Computed values

| Formula | Symmetry | Case | Method | Remark | Result |
|---|---|---|---|---|---|
| Mn<sub>3</sub>Ga<sub>4</sub> | C2/m | (11-2)-oriented surface | r2SCAN | on (11−2), next to Mn | DFT-r2SCAN reaction barrier for CH<sub>4</sub> dissociation starting from the free molecule and clean surface 1.12 eV; final-state energy for CH<sub>4</sub> dissociation onto adjacent sites (r2SCAN) 0.55 eV; TS energy for CH<sub>4</sub> bond scission calculated with the r2SCAN meta-GGA 1.12 eV |
| Sn<sub>3</sub>V<sub>4</sub>O<sub>16</sub> | C2/m | - | HSE06 | - | calculated band gap 2.2 eV |
| M'-gadolinium tantalate | - | - | HSE06 | - | calculated direct gap E<sub>g</sub>^dir 6.12 eV |
| Gd<sub>8</sub>AgGa<sub>7</sub>O<sub>24</sub> | P2<sub>1</sub>/c | - | r2SCAN | the magnetic order is undecided | maximum local magnetic moment 6.87 μ_B; magnetic polarization J 0.00 T; E(lowest non-FM order) − E(FM) -2 meV per magnetic atom |
| TiVSbO6 | Pca21 | - | r²SCAN+U | - | volume per atom 11 Å3/atom |
| Zr<sub>4</sub>Co<sub>2</sub>N | Fd-3m | - | r2SCAN | - | magnetic moment per atom 0.0 μB/atom |
| CaFe<sub>2</sub>Sb<sub>2</sub>(PO<sub>4</sub>)<sub>6</sub> | R-3 | - | r²SCAN+U | - | formation energy -2.3 eV/atom |
| Si<sub>2</sub>Sb<sub>2</sub>H<sub>7</sub> | P-1 | - | r2SCAN | - | ρ<sub>calc</sub> 2.43 g/cm^3; energy relative to competing phases 67 meV/atom; energy of cohesion 2.73 eV/atom |
| CsAg2AsSeS3 | P1 | - | r²SCAN+rVV10 | - | ρ<sub>calc</sub> 4.80 g/cm^3; energy of cohesion 3.21 eV/atom |
| NaNbO2 | P63/mmc | - | r2SCAN | - | electronic part of the relative permittivity at the r²SCAN level 7.78 |
| CsSeS<sub>3</sub> | P1 | - | r²SCAN+rVV10 | - | volume per atom 32 Å3/atom |
| ZrTi3Ru4 | Im-3m | - | r2SCAN | - | B<sub>0</sub> 217 GPa |
| RbAlSi | Pnma | spin-paired calculation | r²SCAN+rVV10 | - | volume per atom 31 Å3/atom |
| YBiO<sub>4</sub> | P2/c | - | HSE06 | - | calculated direct gap E<sub>g</sub>^dir 2.21 eV; calculated energy gap including spin-orbit interaction 2.19 eV |
| Y<sub>3</sub>SnN | P6<sub>3</sub>/mmc | - | HSE06 | - | calculated band gap 0.0 eV |
| La2AlRhO6 | P21/c | - | r2SCAN | - | ρ<sub>calc</sub> 7.15 g/cm^3; energy relative to competing phases 17 meV/atom; energy of cohesion 6.38 eV/atom |